First-principles data

Within DFT-PBEsol, Li4SrN2 (space group I4_1/amd) is found to have a volume of 13.6 Å³ per atom. Within DFT-r2SCAN, W3Tc (space group Pm-3n) is found to have a volume of 15.5 Å³ per atom. Within DFT-PBEsol, a nanosheet of VSSe is found to have a magnetic moment of 0.28 μB per atom. Within PET-MAD-S 1.6 (machine-learned potential), AgCu2Pb (space group F-43m) is found to have an elastic constant C11 of 81.20 GPa, an elastic constant C12 of 95.49 GPa and an elastic constant C44 of -12.98 GPa. Within rev-vdW-DF2, ordered W0.5Mo0.5O3 (space group P2_1/m) is found to have a shortest distance from Mo to its first shell of neighbours of 1.683 Å and a longest distance from Mo to its first shell of neighbours of 2.100 Å. Within GFN1-xTB (tight binding), a sheet of MoW3S2Se6 (-3% biaxial strain in its plane) is found to have an energy relative to the unstrained cell of 22.04 meV/atom and a mean in-plane stress, positive in tension of -4.031 N/m. Within DFT-PBE, ZrGeO4 (space group I-4m2) is found to have a calculated smallest direct gap of 3.132 eV. When unstrained WO3 (phase not stated) is measured, the band gap is 2.6 eV (direct). ReO3-type WO3 (+2% uniaxial strain along [001]) was studied in DFT-PBE, where its calculated band gap equals 0.52 eV.